Calculated properties

## gaseous SeO, name: selenium monoxide
r²SCAN-D4//ωB97X-D3(BJ) results
remark: not checked against measurements
vertical IE: 10.22 eV
adiabatic IE: 10.18 eV
VEA: 1.16 eV
anion VDE: 1.41 eV

## amorphous Si3N4 film surface with NH2 and NH site densities of 4.3 and 4.3 nm⁻², respectively, reaction [C2F3O2]* + MoO2Cl2 → Cl* + [C2F3O2]MoO2Cl at a full inhibitor layer of CF3COOH (bound by CF3COOH + NH2* → C2O2F3* + NH3; 3.4 per nm²), 1.16 nm² cell, gas at 10 Pa
transition-state theory on ωB97M-V//r²SCAN+rVV10 results
remark: not checked against measurements; its edge-sharing tetrahedra may be unusually reactive; one patch of a glass that a learned potential made; the slab has a lower form; with estimated vibrations
log10 of net reaction events per site per second at 250 °C, disregarding competing reactions: -12.9
log10 of net reaction events per site per second at 400 °C, disregarding competing reactions: -10.2
log10 of net reaction events per site per second at 550 °C, disregarding competing reactions: -8.4